Task: estimate the r²SCAN result for the recoil ejection of F from the surface of (001)-oriented fluorinated monoclinic HfO2 with 7.6 bridging F per nm², then modified by 5.7 exchanges per nm² of O for 2 F (kick along the outward normal to the F atom, which has 3 F-Hf bonds to the surface and lies 2.37 Å below the highest atom, 1.06 nm² cell at 0 K).
Answer: mean length of its F-Hf bonds to the surface (before the kick) 2.24 Å, Bader charge of the kicked F (before the kick) -0.78 e and mean Bader charge of the Hf bonded to it (before the kick) 2.72 e